[HSE] mercury beryllium selenide Hg3BeSe4 (I-42m): volume = 25.7 Å³/atom
[HSE] CdAl4O7 (C2/c): computed least direct gap = 4.92 eV, computed band gap with spin-orbit coupling = 4.92 eV